Relaxed structures from a DFT study of Cr on Al's site at the threading edge (a-type) dislocation in AlN (P63mc)

They can include metastable forms and reference structures, such as a clean host or a free molecule. Learned potentials proposed many of the starting structures, and made any amorphous part.

The defect in the dipole's cell (Al339CrN340, charge -1, net moment 4 μB), relaxed in r2SCAN:
680
Lattice="26.4386 0 -0.0002 1.6211 26.9622 -0.0001 0 0 9.9566" pbc="T T T"
N 8.98 9.059 1.825
N 22.188 16.24 1.841
N 20.866 19.084 1.776
N 23.508 19.077 1.779
N 24.09 21.878 1.846
N 18.92 0.204 1.9
N 22.189 0.178 1.899
N 25.49 0.274 1.899
N 2.374 0.429 1.898
N 15.616 0.351 1.901
N 12.295 0.544 1.901
N 5.698 0.593 1.9
N 8.996 0.653 1.902
N 20.569 2.833 1.896
N 23.809 2.846 1.896
N 0.644 2.946 1.898
N 17.325 2.904 1.899
N 3.96 3.108 1.9
N 14.032 3.063 1.901
N 7.324 3.305 1.904
N 10.679 3.281 1.903
N 19.007 5.522 1.894
N 22.189 5.489 1.892
N 25.38 5.534 1.894
N 15.803 5.634 1.9
N 2.168 5.658 1.899
N 12.527 5.842 1.908
N 5.465 5.873 1.908
N 8.982 6.246 1.934
N 20.658 8.191 1.884
N 23.724 8.193 1.884
N 17.613 8.283 1.885
N 26.777 8.29 1.884
N 3.334 8.478 1.882
N 14.624 8.461 1.883
N 11.75 8.735 1.861
N 6.205 8.764 1.859
N 22.19 10.887 1.873
N 19.208 10.954 1.876
N 25.175 10.953 1.875
N 1.681 11.141 1.878
N 16.267 11.137 1.879
N 4.585 11.386 1.873
N 13.366 11.372 1.875
N 7.483 11.626 1.861
N 10.476 11.618 1.861
N 20.714 13.61 1.861
N 23.664 13.606 1.86
N 17.801 13.811 1.874
N 26.58 13.804 1.871
N 3.051 14.041 1.876
N 14.893 14.039 1.878
N 5.982 14.245 1.873
N 11.97 14.241 1.874
N 8.977 14.313 1.872
N 25.059 16.448 1.859
N 19.318 16.464 1.863
N 1.515 16.702 1.873
N 16.424 16.712 1.876
N 4.462 16.89 1.877
N 13.482 16.894 1.879
N 7.464 16.987 1.878
N 10.486 16.989 1.879
N 18.051 19.372 1.876
N 26.317 19.351 1.871
N 2.847 19.521 1.878
N 15.087 19.54 1.881
N 5.895 19.634 1.882
N 12.05 19.645 1.884
N 8.974 19.677 1.884
N 20.251 21.897 1.852
N 16.994 22.093 1.898
N 27.359 22.055 1.894
N 4.168 22.214 1.891
N 13.766 22.249 1.893
N 7.378 22.308 1.891
N 10.571 22.321 1.892
N 22.17 24.453 1.903
N 18.823 24.607 1.906
N 25.52 24.564 1.904
N 2.412 24.726 1.896
N 15.504 24.797 1.899
N 5.711 24.879 1.895
N 12.228 24.932 1.897
N 8.977 24.96 1.897
Cr 22.184 20.691 2.074
Al 22.184 18.001 2.424
Al 18.596 21.121 2.449
Al 25.748 21.096 2.439
Al 18.936 2.007 2.476
Al 22.188 1.979 2.475
Al 15.652 2.15 2.477
Al 25.462 2.067 2.477
Al 2.33 2.22 2.477
Al 12.327 2.349 2.478
Al 5.669 2.396 2.478
Al 8.998 2.468 2.478
Al 20.59 4.628 2.478
Al 23.792 4.641 2.478
Al 0.579 4.737 2.48
Al 17.383 4.7 2.479
Al 3.854 4.896 2.482
Al 14.131 4.856 2.483
Al 7.223 5.1 2.499
Al 10.79 5.072 2.505
Al 19.106 7.318 2.482
Al 22.191 7.284 2.48
Al 25.281 7.329 2.481
Al 1.908 7.449 2.484
Al 16.051 7.429 2.485
Al 4.901 7.638 2.487
Al 13.061 7.613 2.487
Al 7.717 7.94 2.495
Al 10.227 7.917 2.493
Al 20.681 9.983 2.478
Al 23.7 9.985 2.478
Al 17.685 10.08 2.481
Al 26.702 10.086 2.48
Al 3.214 10.277 2.479
Al 14.738 10.263 2.48
Al 6.113 10.538 2.477
Al 11.838 10.516 2.477
Al 8.977 10.76 2.475
Al 19.209 12.741 2.475
Al 22.188 12.669 2.471
Al 25.171 12.739 2.474
Al 1.663 12.94 2.475
Al 16.283 12.938 2.477
Al 4.575 13.175 2.477
Al 13.373 13.164 2.478
Al 7.494 13.378 2.48
Al 10.458 13.372 2.48
Al 20.702 15.382 2.466
Al 23.671 15.376 2.464
Al 17.806 15.608 2.472
Al 26.572 15.599 2.469
Al 3.039 15.837 2.475
Al 14.903 15.838 2.477
Al 5.985 16.021 2.479
Al 11.963 16.019 2.48
Al 8.975 16.085 2.48
Al 24.962 18.241 2.451
Al 19.41 18.261 2.456
Al 1.408 18.499 2.472
Al 16.525 18.512 2.475
Al 4.397 18.677 2.476
Al 13.544 18.682 2.478
Al 7.443 18.77 2.477
Al 10.505 18.772 2.478
Al 2.587 21.295 2.465
Al 15.338 21.317 2.469
Al 5.796 21.417 2.472
Al 12.149 21.429 2.473
Al 8.976 21.463 2.474
Al 20.466 23.638 2.462
Al 23.872 23.615 2.457
Al 27.221 23.834 2.467
Al 17.123 23.879 2.47
Al 4.092 23.998 2.471
Al 13.838 24.038 2.473
Al 7.358 24.097 2.474
Al 10.595 24.112 2.474
Al 22.171 26.272 2.47
Al 18.865 26.401 2.475
Al 25.476 26.354 2.474
Al 2.362 26.513 2.474
Al 15.544 26.594 2.474
Al 5.685 26.673 2.474
Al 12.247 26.733 2.475
Al 8.977 26.76 2.475
N 7.687 7.847 4.347
N 10.26 7.83 4.347
N 8.976 10.729 4.333
N 20.69 15.35 4.34
N 23.682 15.344 4.338
N 22.183 17.942 4.288
N 19.417 18.233 4.342
N 24.958 18.209 4.335
N 18.933 2.031 4.388
N 22.19 2.004 4.387
N 25.464 2.092 4.386
N 2.333 2.25 4.388
N 15.648 2.175 4.39
N 5.673 2.424 4.393
N 12.32 2.377 4.394
N 8.997 2.492 4.394
N 20.592 4.642 4.382
N 17.385 4.715 4.385
N 23.792 4.657 4.382
N 0.576 4.755 4.384
N 3.849 4.917 4.389
N 14.133 4.875 4.39
N 7.235 5.13 4.397
N 10.767 5.108 4.397
N 19.11 7.315 4.374
N 22.191 7.284 4.373
N 25.277 7.328 4.373
N 1.894 7.441 4.372
N 16.064 7.418 4.373
N 4.869 7.612 4.366
N 13.091 7.586 4.368
N 20.678 9.971 4.366
N 23.703 9.973 4.366
N 17.678 10.063 4.368
N 26.708 10.07 4.367
N 14.732 10.241 4.369
N 3.22 10.256 4.368
N 6.117 10.508 4.357
N 11.834 10.486 4.359
N 22.188 12.649 4.356
N 19.195 12.719 4.36
N 25.184 12.717 4.358
N 1.679 12.916 4.365
N 16.267 12.914 4.367
N 13.358 13.14 4.367
N 4.59 13.152 4.365
N 7.502 13.357 4.356
N 10.45 13.351 4.357
N 17.794 15.584 4.359
N 26.585 15.574 4.356
N 3.051 15.816 4.366
N 14.891 15.815 4.368
N 5.993 16.006 4.365
N 11.954 16.003 4.367
N 8.975 16.073 4.365
N 1.404 18.48 4.364
N 16.53 18.492 4.368
N 4.397 18.669 4.371
N 13.545 18.673 4.373
N 7.444 18.767 4.373
N 10.505 18.768 4.373
N 18.614 21.12 4.395
N 25.731 21.094 4.39
N 2.579 21.305 4.383
N 15.346 21.323 4.386
N 5.794 21.428 4.381
N 12.152 21.437 4.382
N 8.977 21.472 4.381
N 20.481 23.674 4.393
N 23.853 23.655 4.391
N 17.12 23.904 4.388
N 27.223 23.863 4.385
N 4.095 24.024 4.384
N 7.361 24.118 4.384
N 10.595 24.13 4.385
N 13.835 24.059 4.386
N 22.17 26.306 4.39
N 18.863 26.426 4.391
N 25.476 26.38 4.389
N 2.367 26.546 4.387
N 15.537 26.622 4.39
N 5.69 26.702 4.388
N 8.979 26.785 4.388
N 12.244 26.757 4.389
Al 12.54 5.847 4.943
Al 5.448 5.88 4.942
Al 8.978 6.302 4.865
Al 8.979 9.001 4.945
Al 22.187 16.233 4.938
Al 18.919 0.222 4.963
Al 22.189 0.196 4.963
Al 25.486 0.293 4.963
Al 15.618 0.368 4.964
Al 2.372 0.455 4.964
Al 5.699 0.615 4.963
Al 12.295 0.564 4.963
Al 8.996 0.671 4.962
Al 20.57 2.847 4.964
Al 17.326 2.92 4.964
Al 23.809 2.864 4.963
Al 0.641 2.968 4.963
Al 3.958 3.132 4.961
Al 14.034 3.083 4.962
Al 7.323 3.329 4.955
Al 10.678 3.306 4.955
Al 19.013 5.53 4.963
Al 22.189 5.498 4.964
Al 25.375 5.545 4.962
Al 15.815 5.642 4.96
Al 2.156 5.669 4.958
Al 20.659 8.19 4.966
Al 23.723 8.193 4.965
Al 17.617 8.277 4.967
Al 26.773 8.286 4.966
Al 14.632 8.445 4.968
Al 3.326 8.464 4.967
Al 6.208 8.727 4.959
Al 11.747 8.7 4.959
Al 19.202 10.944 4.966
Al 22.19 10.881 4.965
Al 25.18 10.944 4.965
Al 1.688 11.126 4.966
Al 16.26 11.12 4.967
Al 13.355 11.349 4.966
Al 4.595 11.365 4.965
Al 7.492 11.598 4.964
Al 10.464 11.59 4.965
Al 20.709 13.6 4.962
Al 23.669 13.596 4.961
Al 17.792 13.796 4.963
Al 26.589 13.791 4.962
Al 3.063 14.023 4.965
Al 14.882 14.019 4.966
Al 5.992 14.227 4.967
Al 11.958 14.222 4.968
Al 8.977 14.299 4.967
Al 25.052 16.436 4.952
Al 19.326 16.453 4.955
Al 1.513 16.687 4.964
Al 16.425 16.695 4.966
Al 4.464 16.877 4.968
Al 13.48 16.88 4.97
Al 7.465 16.979 4.969
Al 10.484 16.98 4.97
Al 23.444 19.045 5.001
Al 20.939 19.064 5.011
Al 26.268 19.33 4.961
Al 18.101 19.35 4.965
Al 2.824 19.514 4.969
Al 15.111 19.529 4.971
Al 5.886 19.633 4.969
Al 12.058 19.642 4.971
Al 8.975 19.678 4.97
N 22.178 20.753 4.964
Al 20.385 21.882 5.044
Al 23.952 21.862 5.031
Al 17.028 22.103 4.967
Al 27.324 22.067 4.964
Al 4.155 22.227 4.965
Al 7.376 22.32 4.966
Al 10.574 22.331 4.967
Al 13.779 22.258 4.967
Al 22.17 24.477 4.959
Al 18.836 24.607 4.964
Al 25.504 24.565 4.962
Al 2.404 24.747 4.964
Al 15.51 24.813 4.965
Al 5.709 24.9 4.965
Al 12.23 24.948 4.965
Al 8.977 24.978 4.965
N 11.75 8.735 6.839
N 6.205 8.764 6.837
N 8.98 9.059 6.803
N 7.483 11.626 6.839
N 10.476 11.618 6.84
N 20.713 13.606 6.839
N 23.665 13.601 6.838
N 26.581 13.802 6.849
N 22.188 16.222 6.798
N 25.059 16.441 6.832
N 19.32 16.458 6.836
N 23.5 19.07 6.843
N 26.316 19.347 6.839
N 18.055 19.369 6.845
N 18.92 0.203 6.878
N 22.189 0.177 6.877
N 25.489 0.272 6.877
N 2.374 0.428 6.876
N 15.616 0.35 6.879
N 12.295 0.543 6.88
N 5.698 0.592 6.878
N 8.996 0.653 6.88
N 20.569 2.832 6.874
N 23.809 2.846 6.875
N 0.644 2.946 6.876
N 17.325 2.903 6.877
N 3.96 3.107 6.878
N 14.032 3.063 6.879
N 7.324 3.305 6.882
N 10.679 3.281 6.882
N 19.007 5.522 6.873
N 22.189 5.488 6.871
N 25.38 5.534 6.872
N 15.803 5.634 6.878
N 2.168 5.658 6.878
N 12.527 5.842 6.886
N 5.465 5.873 6.886
N 8.982 6.246 6.912
N 20.658 8.19 6.862
N 23.724 8.192 6.862
N 17.613 8.283 6.863
N 26.777 8.29 6.862
N 3.334 8.478 6.86
N 14.624 8.461 6.862
N 22.19 10.885 6.851
N 19.207 10.953 6.853
N 25.175 10.952 6.852
N 1.681 11.14 6.856
N 16.267 11.137 6.858
N 4.585 11.386 6.852
N 13.366 11.372 6.854
N 17.801 13.81 6.852
N 3.051 14.041 6.854
N 14.894 14.039 6.856
N 5.982 14.245 6.851
N 11.97 14.242 6.852
N 8.978 14.313 6.85
N 1.514 16.702 6.852
N 16.425 16.712 6.856
N 4.462 16.89 6.855
N 13.483 16.894 6.857
N 7.464 16.987 6.857
N 10.486 16.989 6.857
N 20.884 19.088 6.856
N 2.847 19.522 6.856
N 15.089 19.54 6.859
N 5.895 19.634 6.861
N 12.05 19.645 6.862
N 8.975 19.677 6.862
N 20.286 21.881 6.915
N 24.046 21.854 6.91
N 16.996 22.093 6.873
N 27.356 22.055 6.869
N 4.168 22.214 6.869
N 13.767 22.249 6.871
N 7.378 22.308 6.869
N 10.571 22.321 6.87
N 22.17 24.455 6.878
N 18.824 24.604 6.878
N 25.516 24.557 6.876
N 2.411 24.725 6.874
N 15.504 24.796 6.877
N 5.711 24.879 6.874
N 12.228 24.932 6.876
N 8.977 24.96 6.875
Al 22.22 20.633 7.15
Al 22.189 12.666 7.449
Al 20.702 15.374 7.442
Al 23.672 15.368 7.441
Al 26.573 15.595 7.448
Al 22.187 17.949 7.428
Al 19.398 18.247 7.441
Al 24.979 18.224 7.437
Al 1.409 18.5 7.45
Al 18.587 21.116 7.428
Al 25.762 21.087 7.427
Al 2.588 21.295 7.443
Al 15.338 21.318 7.446
Al 5.796 21.417 7.45
Al 23.871 23.633 7.447
Al 20.462 23.655 7.447
Al 27.221 23.833 7.446
Al 17.124 23.879 7.447
Al 4.092 23.998 7.45
Al 22.171 26.274 7.449
Al 18.936 2.007 7.454
Al 22.188 1.979 7.454
Al 15.652 2.15 7.455
Al 25.462 2.066 7.455
Al 2.33 2.219 7.456
Al 12.327 2.349 7.456
Al 5.669 2.396 7.456
Al 8.998 2.468 7.456
Al 20.59 4.628 7.457
Al 23.792 4.641 7.456
Al 0.579 4.737 7.458
Al 17.383 4.7 7.458
Al 3.854 4.896 7.46
Al 14.131 4.856 7.461
Al 7.223 5.1 7.478
Al 10.79 5.071 7.484
Al 19.106 7.318 7.46
Al 22.191 7.283 7.458
Al 25.281 7.329 7.459
Al 1.908 7.449 7.463
Al 16.051 7.428 7.463
Al 4.901 7.637 7.465
Al 13.061 7.613 7.465
Al 7.717 7.94 7.474
Al 10.228 7.917 7.471
Al 20.681 9.982 7.456
Al 23.701 9.983 7.456
Al 17.684 10.079 7.458
Al 26.702 10.085 7.458
Al 3.214 10.277 7.458
Al 14.738 10.263 7.458
Al 6.113 10.538 7.455
Al 11.838 10.516 7.455
Al 8.977 10.76 7.454
Al 19.208 12.739 7.453
Al 25.172 12.736 7.451
Al 1.664 12.938 7.454
Al 16.282 12.937 7.455
Al 4.575 13.175 7.455
Al 13.373 13.165 7.456
Al 7.494 13.378 7.458
Al 10.458 13.372 7.459
Al 17.807 15.605 7.451
Al 3.039 15.837 7.454
Al 14.904 15.838 7.456
Al 5.985 16.021 7.457
Al 11.963 16.019 7.458
Al 8.975 16.085 7.458
Al 16.526 18.513 7.453
Al 4.397 18.677 7.454
Al 13.544 18.682 7.456
Al 7.444 18.77 7.455
Al 10.505 18.772 7.456
Al 12.149 21.429 7.451
Al 8.976 21.463 7.452
Al 13.838 24.038 7.451
Al 7.358 24.097 7.452
Al 10.595 24.112 7.453
Al 18.864 26.401 7.451
Al 25.476 26.351 7.451
Al 2.362 26.513 7.452
Al 15.544 26.594 7.452
Al 5.685 26.672 7.452
Al 12.247 26.733 7.453
Al 8.977 26.76 7.453
N 1.894 7.441 9.35
N 4.869 7.611 9.344
N 13.091 7.586 9.346
N 7.687 7.846 9.325
N 10.26 7.83 9.325
N 20.678 9.969 9.344
N 23.703 9.972 9.344
N 17.677 10.061 9.346
N 26.709 10.068 9.345
N 14.732 10.24 9.348
N 3.22 10.255 9.346
N 6.117 10.508 9.336
N 11.834 10.486 9.338
N 8.976 10.729 9.312
N 22.188 12.645 9.334
N 19.193 12.714 9.338
N 25.186 12.713 9.336
N 1.68 12.915 9.343
N 16.266 12.912 9.345
N 13.357 13.14 9.345
N 4.59 13.152 9.343
N 7.502 13.357 9.334
N 10.449 13.351 9.335
N 20.687 15.338 9.32
N 23.685 15.332 9.318
N 17.792 15.579 9.338
N 26.587 15.57 9.335
N 3.053 15.815 9.344
N 14.89 15.815 9.346
N 5.994 16.006 9.344
N 11.954 16.003 9.345
N 8.975 16.073 9.343
N 22.187 17.878 9.268
N 19.39 18.213 9.311
N 24.983 18.191 9.306
N 1.409 18.48 9.343
N 16.525 18.492 9.347
N 4.399 18.669 9.35
N 22.232 20.699 9.317
N 18.933 2.032 9.366
N 22.191 2.004 9.365
N 25.465 2.093 9.364
N 2.333 2.25 9.366
N 15.647 2.177 9.368
N 5.673 2.425 9.371
N 12.319 2.377 9.372
N 8.997 2.493 9.372
N 20.592 4.642 9.36
N 17.385 4.715 9.363
N 23.792 4.657 9.36
N 0.577 4.755 9.362
N 3.849 4.917 9.367
N 14.133 4.875 9.368
N 7.235 5.13 9.375
N 10.767 5.108 9.375
N 19.11 7.314 9.352
N 22.191 7.283 9.351
N 25.278 7.327 9.351
N 16.064 7.418 9.351
N 13.543 18.672 9.351
N 7.445 18.767 9.351
N 10.504 18.768 9.352
N 18.585 21.111 9.361
N 25.759 21.084 9.356
N 2.584 21.305 9.361
N 15.341 21.324 9.363
N 5.795 21.428 9.359
N 12.15 21.438 9.36
N 8.977 21.472 9.359
N 20.47 23.703 9.366
N 23.858 23.678 9.363
N 17.119 23.904 9.367
N 27.222 23.862 9.364
N 4.096 24.024 9.363
N 7.361 24.118 9.362
N 10.595 24.13 9.363
N 13.834 24.059 9.364
N 22.17 26.309 9.369
N 18.859 26.431 9.368
N 25.479 26.382 9.366
N 2.367 26.546 9.365
N 15.537 26.623 9.368
N 5.69 26.703 9.366
N 8.979 26.785 9.367
N 12.244 26.758 9.367
Al 8.978 6.302 9.843
Al 18.918 0.223 9.941
Al 22.19 0.196 9.941
Al 25.487 0.294 9.942
Al 15.616 0.371 9.943
Al 2.372 0.455 9.942
Al 5.699 0.615 9.941
Al 12.294 0.564 9.941
Al 8.996 0.671 9.94
Al 20.57 2.847 9.942
Al 17.325 2.921 9.942
Al 23.809 2.864 9.942
Al 0.642 2.968 9.941
Al 3.958 3.132 9.94
Al 14.033 3.084 9.94
Al 7.323 3.329 9.934
Al 10.678 3.307 9.934
Al 19.012 5.529 9.941
Al 22.189 5.497 9.942
Al 25.375 5.545 9.94
Al 15.815 5.641 9.938
Al 2.156 5.669 9.937
Al 12.54 5.848 9.922
Al 5.448 5.88 9.92
Al 20.659 8.189 9.944
Al 23.723 8.191 9.944
Al 17.617 8.276 9.945
Al 26.773 8.285 9.944
Al 14.631 8.445 9.946
Al 3.327 8.463 9.945
Al 6.208 8.727 9.937
Al 11.747 8.7 9.938
Al 8.979 9.001 9.924
Al 19.201 10.941 9.945
Al 22.19 10.878 9.944
Al 25.181 10.941 9.944
Al 1.689 11.125 9.944
Al 16.259 11.119 9.945
Al 13.355 11.349 9.944
Al 4.595 11.364 9.944
Al 7.493 11.598 9.943
Al 10.464 11.59 9.943
Al 20.706 13.591 9.941
Al 23.671 13.587 9.94
Al 17.791 13.793 9.942
Al 26.59 13.788 9.94
Al 3.063 14.022 9.943
Al 14.882 14.019 9.945
Al 5.993 14.227 9.945
Al 11.958 14.222 9.946
Al 8.977 14.299 9.945
Al 22.188 16.202 9.941
Al 19.325 16.444 9.938
Al 25.053 16.429 9.935
Al 1.514 16.686 9.941
Al 16.425 16.694 9.944
Al 4.464 16.877 9.947
Al 13.48 16.88 9.948
Al 7.465 16.979 9.947
Al 10.484 16.98 9.948
Al 20.938 19.041 9.891
Al 23.446 19.033 9.891
Al 26.272 19.324 9.948
Al 2.826 19.514 9.948
Al 5.887 19.634 9.948
Al 12.057 19.642 9.949
Al 8.975 19.678 9.948
Al 20.313 21.9 9.94
Al 23.984 21.858 9.924
Al 17.016 22.103 9.949
Al 27.331 22.066 9.945
Al 4.157 22.228 9.944
Al 7.376 22.32 9.945
Al 10.574 22.331 9.945
Al 13.776 22.259 9.946
Al 22.17 24.48 9.942
Al 25.506 24.57 9.948
Al 2.404 24.748 9.943
Al 15.508 24.814 9.943
Al 5.709 24.901 9.943
Al 12.23 24.949 9.943
Al 8.977 24.978 9.943
Al 18.096 19.343 9.953
Al 15.108 19.529 9.95
Al 18.83 24.618 9.95
